DFT results

Q: What does GGA-PBE give for Nb2CS MAX phase in No. 194?
A: The theoretical density is 6.92 g/cc, the formation energy with respect to competing phases is 20 meV/atom, the crystal binding energy relative to isolated atoms is 7.05 eV/atom and the total DOS at the Fermi energy is 0.41 per eV per atom.

Q: What does r²SCAN+rVV10 give for CsSn2I5 in No. 123?
A: The mean atomic volume is 42.7 Å3/atom.